Task: estimate the r²SCAN+rVV10, with faces that a learned potential relaxed and DFT didn't result for LaInTe in P4/nmm, #129.
Answer: formation energy of a 5 nm particle, from slabs that a learned potential relaxed and DFT didn't -1.018 eV per atom